Calculated properties

| crystal | space group | method | result |
|---|---|---|---|
| As2 Hg1 K2 Rb2 | #166 | r²SCAN+rVV10 | energy spacing of the two uppermost valence bands 0.20 eV |
| K2MnF5·H2O | #11 | r²SCAN+U | DOS effective mass md* of the conduction band 8.7 m0; NC (300 K) 6.5e+20 cm^-3; E(next same-spin CB) − E(lowest CB) 1.93 eV; hole effective mass mh* 3.5 m0; hole DOS effective mass 10 m0; valence band effective density of states Nv at 300 K 8.3e+20 cm^-3 |
| PrPt5 | P6/mmm | r2SCAN meta-GGA | L* (CIELAB colour) 85; CIE a* -3; b* value 5; CIELAB chroma 6 |
| Ba3Ca3Mo2N8 | P212121 | r2SCAN meta-GGA | shortest Mo–N distance 1.85 Å; shortest Ca–N distance 2.37 Å; shortest Ba–N distance 2.65 Å |